Computed values

When VTaCdO₆ (Cm) is calculated with LDA+U (remark: doubtful: it includes the strain energy of another functional's geometry), the energy of mixing from CdV2O6 and CdTa2O6 in the C2/m structure is 12.51 meV/atom.